## triclinic BiSbF in P1, No. 1
r²SCAN+rVV10 results
mean atomic volume: 24.4 Å^3/atom

## monoclinic Au2Sc2SnS4 in Pm, No. 6
r²SCAN+rVV10 results
ρ_calc: 6.22 g cm⁻³
E_compound − E_competing phases: 69 meV/atom
atomization energy per atom: 4.81 eV/atom
density of states at the Fermi energy: 0.08 per eV per atom

## tetragonal calcium fluoride(100) surface in P42/mnm, No. 136
DFT (r2SCAN) results
surface energy: 0.67 J/m2
lab value: CaF2 (phase not stated): surface energy 0.45 J/m² (78 K)

## monoclinic K2SiC23N(PF6)F6 in Pm, No. 6
r²SCAN+rVV10 results
net magnetic moment μ: 0.00 μB/atom

## monoclinic YMn2GaZr2N6 in Cm, No. 8
hybrid DFT (HSE06) results
computed lowest direct bandgap: 3.22 eV
ρ_calc: 5.74 g cm⁻³
E_compound − E_competing phases: 71 meV/atom

## rhombohedral VAl3C3 in R3m, No. 160
DFT-PBEsol results
remark: the magnetic order is undecided
largest site-resolved magnetic moment: 0.88 Bohr magnetons
magnetization: 0.00 T
Fermi-level spin polarization magnitude: 0.00 %
lowest energy among non-FM spin configurations, referenced to FM: -4 meV per magnetic atom

## monoclinic BaSr2Mn2Si4O14 in C2, No. 5
PBEsol+DMFT at 600 K results
relative DMFT spectral weight of the magnetic ions at the poorer gap edge (taken as 0 for no gap or a gap set by a wide band): 65 %

## orthorhombic Lu2Fe3Si4 in Cmcm, No. 63
DFT (r2SCAN) results
mean atomic volume: 15.4 Å^3/atom

## tetragonal Mn2FeGa in I-4m2
DFT (r2SCAN) results
ρ_calc: 7.57 g cm⁻³
E_compound − E_competing phases: 31 meV/atom
density of states at the Fermi energy: 0.32 per eV per atom

## monoclinic In2IrO5 in C2/c, No. 15
DFT (r2SCAN) results
net magnetic moment μ: 0.00 μB/atom

## trigonal Ba2SrFeN3 in P-3, No. 147
DFT (r2SCAN) results
ρ_calc: 5.09 g cm⁻³
E_compound − E_competing phases: 9 meV/atom
atomization energy per atom: 4.31 eV/atom

## tetragonal SrCaNi2O4 in I4/mmm, No. 139
DFT (r2SCAN) results
ρ_calc: 5.27 g cm⁻³
E_compound − E_competing phases: 115 meV/atom
atomization energy per atom: 5.10 eV/atom
density of states at the Fermi energy: 0.24 per eV per atom

## tetragonal Ru2Cu3 in I4/mmm, No. 139
DFT (r2SCAN) results
mean atomic volume: 12.5 Å^3/atom

## orthorhombic CuSc2GaO6 in Ibca, No. 73
r²SCAN+U results
mean atomic volume: 10.9 Å^3/atom

## SrRu2Si in I4/mmm
DFT (r2SCAN) results
largest site-resolved magnetic moment: 0.50 Bohr magnetons
magnetization: 0.16 T
Fermi-level spin polarization magnitude: 19 %
lowest energy among non-FM spin configurations, referenced to FM: 16 meV per magnetic atom

## rhombohedral CuC in R-3m, No. 166
r²SCAN+rVV10 results
mean atomic volume: 10.1 Å^3/atom